compound  system  theory  remark  ¹⁷O C_Q [MHz]  EFG asymmetry parameter η
a-InGaZnO (In:Ga:Zn = 2:1:1)  O atom (bonded to 1 In, 1 Ga and 2 Zn at 1.90 to 2.28 Å), defect-free, quenched sample 5  r2SCAN meta-GGA  such values missed their lab check; a learned potential made the glass  -1.93  0.45